Formula & Space group & System & Theory & Remark & Result \\
\hline
gas-phase metathesis of MoCl$_5$ with SiH$_3$N(CH$_3$)$_2$ to form Mo(N(CH$_3$)$_2$)Cl$_4$ and SiH$_3$Cl & - & - & ωB97X-D3(BJ) & - & reacting Mo-Cl bond length in reactant 1 2.28 Å; BO_Mayer(Mo–Cl) of the reacting bond in reactant 1 1.13; net charge on the Mo atom in reactant 1 by Hirshfeld partitioning 0.65 e; d(Si–N) of the reacting bond in the second reactant 1.72 Å; Mayer bond order of the reacting Si-N bond in the second reactant 1.11; Hirshfeld charge of the silicon atom in the second reactant 0.34 e \\
Rh(CH$_2$CHCH$_2$)(CH$_2$CHCH)* → Rh(CH$_2$CHCH$_2$)* + CH$_2$CHCH* on Al/Rh-terminated RhAl(110) & - & - & harmonic transition-state theory on r2SCAN+rVV10//rev-vdW-DF2 & the same calculation in rev-vdW-DF2 missed its lab check on barriers; no saddle, as the path falls straight to the products & decadic logarithm of the forward rate coefficient in s⁻¹ at 200 °C 1.7; decadic logarithm of the forward rate coefficient in s⁻¹ at 300 °C 3.7; decadic logarithm of the forward rate coefficient in s⁻¹ at 400 °C 5.2; base-10 logarithm of the per-site reverse rate constant in s⁻¹ at 300 °C and unit coverages 12.6 \\
m-hafnia & - & aluminum substitutional on hafnium, net spin 2 μB at charge +1 and 1 μB at charge 0 & r²SCAN & the same atoms are lower as another defect; one charge would lose its carrier to a band; the host also self-traps holes; from an extrapolated curve; such barriers missed their lab check, and real ones can be far lower & E$_b$,p (classical, CC diagram, q = 0 before capture) 0.18 eV; Marcus barrier height for hole trapping at the defect with charge 0 0.18 eV \\
gaseous CF3CHFCF2 & - & - & ωB97M-V//ωB97X-D3(BJ) & not checked against measurements & adiabatic electron affinity EA_ad (anion undergoes rearrangement) 2.89 eV \\
a-InGaZnO$_4$ at a low density of 5.24 g/cm³ & - & metal atom (of those within 4 Å) whose 1s level changes most at interstitial H (charge +1) & HSE06 on r2SCAN geometries & such values missed their lab check; a learned potential made the glass; some sites include a lasting rearrangement of the glass & arithmetic mean of the unsigned ⁶⁷Zn quadrupole couplings C_Q (eQV_zz/h) at 14 such zinc sites 33.1 MHz; lowest absolute value of C_Q(⁶⁷Zn) across 14 Zn-occupied sites 13.3 MHz; maximum absolute nuclear quadrupole coupling constant C_Q of zinc-67 among 14 sites where that atom is zinc 51.3 MHz; standard deviation (1σ) of the magnitude of the ⁶⁷Zn quadrupolar coupling constant C_Q over 14 Zn sites 11.9 MHz; size of the quadrupole coupling C_Q of ⁶⁷Zn (mean over the 4 sites where it's bonded to 3 O) 49.1 MHz; size of the quadrupole coupling C_Q of ⁶⁷Zn (mean over the 10 sites where it's bonded to 4 O) 26.7 MHz \\
Si(100)-(2×1):H with one H on each dimer atom & - & etch step H(g) → H (on the site's own Si), with the surface's Ge-Si parted (the first reaction of H• near the Si-Si dimer bond of (*Ge)(*Si)(*SiH)SiH; Ge in place of one of the site's Si neighbours), 1.18 nm² cell & r2SCAN+rVV10 & - & zero-point correction to ΔE$_r$, infinitely separated reactants to product 0.20 eV \\
iridium & Fm$\bar{3}$m, no. 225 & unsupported (110) film with a thickness of 0.68 nm, made, 5 atomic layers, with 9.5 F atoms/nm² adsorbed in an ordered layer on the top face, 300 K, current along [001] & RPBE on rescaled r2SCAN geometries & not checked against measurements; functionals differ widely on its moments & ballistic conductance per unit width 8.69 G₀/nm; Sharvin conductance per unit area 0.980 ×10¹⁵ S/m²; conductance per unit cross section relative to bulk in the ballistic limit 0.488; conductivity relative to bulk at the same constant relaxation time 0.207; G$_{bal}$/G$_{bal}$,clean along the same crystal direction 0.694 \\
amorphous SiO$_2$ with 4.1 OH/nm² & - & reaction [C5H9O2]* + MoO2Cl2 → Cl* + [C5H9O2]MoO2Cl at a full inhibitor layer of pivalic acid (bound by tBuCOOH + OH* → C5H9O2* + H2O; 2.8 per nm²), 1.45 nm² cell, gas at 10 Pa & transition-state theory on r2SCAN+rVV10 & not checked against measurements; one patch of a glass that a learned potential made; the slab has a lower form; with estimated vibrations & log10(A / s⁻¹) for the reaction from the adsorbed state at 400 °C 13.2; decadic logarithm of the rate coefficient in s⁻¹ for reaction out of the adsorbed state at 400 °C -0.1 \\
NiAl (CsCl prototype), Σ5 (310)[001] symmetric tilt GB, W on Ni site & - & one solute atom per 0.78 nm² & GGA-PBEsol & not checked against measurements & solute-induced change in the work of separation per solute atom in the Rice-Wang model, solute staying where cleavage leaves it (negative = embrittling) 1.40 eV \\
hexagonal gallium(III) nitride & - & palladium substitutional on gallium, net spin 2 μB at charge -1 and 1 μB at charge -2 & DD-r2SCAN & such barriers missed their lab check, and real ones can be far lower & classical thermal barrier for electron capture from the 1D configuration-coordinate model, starting charge state -1 0.01 eV; Marcus activation energy for electron capture by the defect in charge state -1 0.01 eV \\
clean cobalt (0001) surface & - & reaction MoCl5 → MoCl5* (between the inhibitors) at a full inhibitor layer of acetylacetone (enol) (bound by Hacac → C5H7O2* + ½ H2; 2.7 per nm²), 1.47 nm² cell & optB88-vdW//r2SCAN+rVV10 & not checked against measurements; the inhibitors move aside, over an unknown barrier; the top may be a constrained point on the way into the layer & energy of the transition state with respect to the separated reactants 0.37 eV \\
ferroelectric orthorhombic zirconium dioxide & - & boron substitutional on zirconium & r2SCAN with HSE06 band edges & the host's gap may be too narrow; the carriers probably lie mostly on the host's atoms; this method missed its lab check & trap level E$_t$ − E$_v$ (+2/+1) 0.83 eV; trap depth E$_c$ − E$_t$ (+2/+1) 4.67 eV; trap level E$_t$ − E$_v$ (+1/-1) 1.16 eV; trap depth E$_c$ − E$_t$ (+1/-1) 4.33 eV \\
gaseous ScF⁻ & - & doublet, anion of: scandium monofluoride & ωB97X-D3(BJ) & - & scandium–fluorine distance 1.913 Å \\
gas-phase dissociative electron attachment e⁻ + Sn(NEtMe)4 → Sn(NEtMe)3 + NEtMe⁻ & - & - & B2GP-PLYP-D3(BJ)//ωB97X-D3(BJ) & not checked against measurements & thermodynamic threshold (T = 0 K) 1.86 eV \\
Ga-Zn-O in the amorphous phase (Ga:Zn at. ratio 5:1) & - & Ga atom (neighbours O at 1.86, 1.87, 1.88 and 1.90 Å; nearest metal Ga at 2.90 Å; 2.06 Å from the defect) at an O vacancy (charge +1; the missing O was bonded to 3 Ga; nearest metals Ga at 1.9 Å, Ga at 2.1 Å, Ga at 2.2 Å, Zn at 2.9 Å and Ga at 3.0 Å) & HSE06 on r2SCAN geometries & not checked against measurements; a learned potential made the glass; it may ionize in a larger cell; this method's Ga and In couplings were 30 to 70% too small in two measured radicals; the isotropic part lacks core polarization; this form is never the stable one in HSE06 & a$_{iso}$ for ⁶⁹Ga 223 MHz; ⁶⁹Ga hyperfine tensor principal component with the smallest absolute value 212 MHz; gallium-69 principal hyperfine parameter A of intermediate magnitude 215 MHz; principal ⁶⁹Ga hyperfine coupling constant of largest magnitude 241 MHz \\
layer of adsorbed CHC on Ni/Si-terminated NiSi(010) (lattice parameters b < a < c) & - & 1.16 nm² cell & optB88-vdW//rev-vdW-DF2 & not checked against measurements; the surface itself rearranges; at best metastable in rev-vdW-DF2 & E$_{form}$ per adsorbate (mean, 11.3 nm⁻², reference states CH$_4$(g), H$_2$(g)) 3.59 eV \\
amorphous Si$_3$N$_4$ with 4.3 NH$_2$ and 4.3 NH per 100 Å² of surface & - & reaction N-H* + Hf(NMe2)4 → N-Hf(NMe2)3* + HNMe2 (Hf(NMe2)4 = tetrakis(dimethylamido)hafnium) at a full inhibitor layer of butanoic acid (bound by nPrCOOH + NH2* → C4H7O2* + NH3; 4.3 per nm²), less one molecule per cell,, 1.16 nm² cell, gas at 10 Pa & transition-state theory on ωB97M-V//r2SCAN+rVV10 & not checked against measurements; an unconfirmed saddle; its edge-sharing tetrahedra may be unusually reactive; one patch of a glass that a learned potential made; the separated products may be too high; the slab has a lower form; with estimated vibrations & log10 of the net rate per site in s⁻¹ at 150 °C, ignoring competing reactions -18.2; log10 of the net rate per site in s⁻¹ at 250 °C, ignoring competing reactions -16.0; log10 of the net rate per site in s⁻¹ at 350 °C, ignoring competing reactions -14.5 \\
As3≡Ga• dangling bond near the HfO$_2$/GaAs(110) interface & - & 0.9 Å into the GaAs from interface 1, the upper (110) face of GaAs against HfO2 & TASK & one site in one model; the same calculation in HSE06 failed its lab check on Si and SiC & effective U for charge state 0 0.27 eV \\
hydroxylated α-Al2O3(0001), with 15.3 bridging OH per nm² & - & reaction O-SiMe2(NMe2)* + H2O → O-SiMe2(OH)* + HNMe2 (co-reactant's ligand exchange; following O-H* + SiMe2(NMe2)2 → O-SiMe2(NMe2)* + HNMe2; the grafted Si is bonded to one O of the surface), 1.37 nm² cell & rev-vdW-DF2//r2SCAN+rVV10 & not checked against measurements & adsorption energy before reaction (negative if bound) -0.62 eV; reaction energy from separated reactants to separated products -0.32 eV; energy of reaction from isolated reactants to isolated products, at the best site identified -0.50 eV; E(adsorbed products) − E(separated reactants), before desorption -0.84 eV; desorption energy of the gaseous product 0.52 eV \\
gas-phase dissociation Bi(NMe2)2⁺ → Bi(NMe2)⁺ + NMe2 & - & - & ωB97M-V//ωB97X-D3(BJ) & not checked against measurements & dissociation energy (T = 0 K) 2.11 eV \\
C on O's site in a stack of amorphous HfO2 and amorphous SiO2 between TiN(001) electrodes with 1.7 more O per nm² & - & 2.1 Å from the electrode's outer plane at interface 1 (with the amorphous HfO2), at a site bonded to 2 Hf + 1 Ti, 8.6×10¹³ per cm² & LAK & one site in one model; includes a wider rearrangement of the stack; not checked against measurements & defect formation energy (DFE) at the electrode's E$_F$, w.r.t. C(graphite) and molecular O$_2$ 7.11 eV \\
bulk crystalline LaCl$_3$ & P63/m & etch reaction LaCl3(s) + Hacac(g) → LaCl2(acac)(g) + HCl(g) & r2SCAN+rVV10 & - & total reaction energy per atom removed 2.88 eV \\
C & Fd-3m & interstitial O, charge 0, C2 symmetry & HSE06 at r2SCAN's lattice & - & mean separation of the defect's oxygen atom from 2 neighbouring carbon atoms 1.264 Å \\
gas-phase reaction Ti(C5Me5)(OMe)3 + H2 → TiH(OMe)3 + C5Me5H & - & - & ωB97M-V//PBE0-D3(BJ) & not checked against measurements & ΔH_298K for the reaction 139.6 kJ mol⁻¹; reaction Gibbs energy, Δ$_r$G, at T = 298 K and p = 1 bar 115 kJ mol⁻¹; reaction Gibbs energy, Δ$_r$G, at T = 500 K and p = 1 bar 99 kJ mol⁻¹; reaction Gibbs energy, Δ$_r$G, at T = 700 K and p = 1 bar 84 kJ mol⁻¹ \\